* Pd$_{3}$Al (#221): N12-SX N(E) within ~0.2 eV of E$_{F}$ 0.512 states/eV per atom, average v$_{F}$ 6.013 10⁵ m/s
* MgTa$_{2}$B$_{6}$ (#191): HSE06 N(E) within ~0.2 eV of E$_{F}$ 0.115 states/eV per atom
* Pt$_{3}$In (#139), +0.8% axial strain in the [110] direction: r²SCAN+D3(BJ)-ATM+SOC N(E) within ~0.2 eV of E$_{F}$ 0.772 states/eV per atom, average v$_{F}$ 3.238 10⁵ m/s
* LaSc4Ga5 (P4/mmm): PBEsol N(E) within ~0.2 eV of E$_{F}$ 0.469 states/eV per atom
* Cu7In (Fm-3m): optB88-vdW N(E) within ~0.2 eV of E$_{F}$ 0.234 states/eV per atom
* Ti$_{3}$MoSi$_{4}$ (#6): LAK N(E) within ~0.2 eV of E$_{F}$ 0.506 states/eV per atom
* YAlI (#164): rev-vdW-DF2 N(E) within ~0.2 eV of E$_{F}$ 0.362 states/eV per atom
* Rh$_{3}$Cu$_{2}$ (#166): optB86b-vdW N(E) within ~0.2 eV of E$_{F}$ 1.069 states/eV per atom
* NbMo$_{2}$S$_{4}$ (#12): MS-PBEl N(E) within ~0.2 eV of E$_{F}$ 0.348 states/eV per atom
* W$_{2}$AuAl (#139): r²SCAN+SOC N(E) within ~0.2 eV of E$_{F}$ 0.522 states/eV per atom
* Ti$_{3}$NiRh$_{2}$ (#123): TPSS N(E) within ~0.2 eV of E$_{F}$ 1.291 states/eV per atom
* MgGe2 (P6/mmm): LDA (VWN) N(E) within ~0.2 eV of E$_{F}$ 0.411 states/eV per atom, average v$_{F}$ 11.12 10⁵ m/s
* Ti$_{3}$Ru (#225): AM05 N(E) within ~0.2 eV of E$_{F}$ 1.770 states/eV per atom, average v$_{F}$ 3.098 10⁵ m/s, largest single-site spin moment (m$_{max}$) 0.000 Bohr magnetons
* LuAlSi$_{2}$ (#164): WC N(E) within ~0.2 eV of E$_{F}$ 0.269 states/eV per atom
* Sc$_{4}$Au$_{3}$Cu (#123): mBEEF N(E) within ~0.2 eV of E$_{F}$ 0.611 states/eV per atom
* Ta$_{4}$C$_{3}$P (#166), with the lattice vectors of Zr$_{4}$C$_{3}$P: WC N(E) within ~0.2 eV of E$_{F}$ 0.446 states/eV per atom
* FeCoPtNi$_{5}$ (#25): WC N(E) within ~0.2 eV of E$_{F}$ 1.091 states/eV per atom, spin polarisation of the electronic states near the Fermi level -64.57 %, largest single-site spin moment (m$_{max}$) 2.743 Bohr magnetons
* Nb3Sb2 (R-3m), at 4 GPa: r²SCAN+D3(BJ)-ATM N(E) within ~0.2 eV of E$_{F}$ 0.662 states/eV per atom
* SrAlO$_{3}$ (#221): LDA N(E) within ~0.2 eV of E$_{F}$ 0.774 states/eV per atom
* CaCu$_{2}$Ga (#166), with the lattice vectors of CaCu$_{2}$Al: r²SCAN+D4 N(E) within ~0.2 eV of E$_{F}$ 0.390 states/eV per atom, average v$_{F}$ 7.661 10⁵ m/s
* Ca$_{2}$Pt (#225): HSE06 N(E) within ~0.2 eV of E$_{F}$ 0.242 states/eV per atom, average v$_{F}$ 5.557 10⁵ m/s
* HfTiMoPd (#99), biaxial ε$_{∥}$ = +2.4%, (001) plane: r2SCAN N(E) within ~0.2 eV of E$_{F}$ 0.686 states/eV per atom, average v$_{F}$ 3.872 10⁵ m/s, strain energy 18.45 meV per atom, average in-plane stress (tensile positive) 7.155 GPa
* CaYCu$_{4}$ (#216): MS-PBEl N(E) within ~0.2 eV of E$_{F}$ 0.554 states/eV per atom
* NaAu$_{3}$GeTe$_{4}$ (#215): HSE06 (remark: doubtful) N(E) within ~0.2 eV of E$_{F}$ 0.597 states/eV per atom
* hcp Ni: LDA N(E) within ~0.2 eV of E$_{F}$ 1.911 states/eV per atom, spin polarisation of the electronic states near the Fermi level -82.39 %, largest single-site spin moment (m$_{max}$) 0.643 Bohr magnetons; vs lab value: Ni (fcc, Fm-3m): ordered moment 0.6 μB (for Ni, 0 K, neutron diffraction)
* YRh$_{2}$B$_{2}$C (#139): HSE06 N(E) within ~0.2 eV of E$_{F}$ 0.217 states/eV per atom
* ZrTiCo2 (Fm-3m), -0.8% biaxial strain in the (111) plane: PBEsol N(E) within ~0.2 eV of E$_{F}$ 1.235 states/eV per atom, average v$_{F}$ 3.012 10⁵ m/s, spin polarisation of the electronic states near the Fermi level -4.65 %, largest single-site spin moment (m$_{max}$) 0.497 Bohr magnetons, strain energy 0.968 meV per atom, average in-plane stress (tensile positive) -1.227 GPa
* NbV$_{4}$Rh$_{5}$ (#123): PBEsol N(E) within ~0.2 eV of E$_{F}$ 1.068 states/eV per atom
* NiZrGeAs (#129), sheared by +0.75% between the [110] and [001] axes: PBEsol N(E) within ~0.2 eV of E$_{F}$ 0.765 states/eV per atom, spin polarisation of the electronic states near the Fermi level -15.96 %, largest single-site spin moment (m$_{max}$) 0.118 Bohr magnetons, strain energy 0.266 meV per atom, shear stress component 0.744 GPa
* TiMoCN (#160), under an applied pressure of 9 GPa: PBEsol N(E) within ~0.2 eV of E$_{F}$ 0.376 states/eV per atom, average v$_{F}$ 5.539 10⁵ m/s
* FeCo$_{5}$Au$_{2}$N$_{2}$ (#139): LDA N(E) within ~0.2 eV of E$_{F}$ 1.040 states/eV per atom, spin polarisation of the electronic states near the Fermi level -65.89 %, largest single-site spin moment (m$_{max}$) 2.417 Bohr magnetons
* InCu2SnBi (C2/m): r²SCAN+SOC N(E) within ~0.2 eV of E$_{F}$ 0.355 states/eV per atom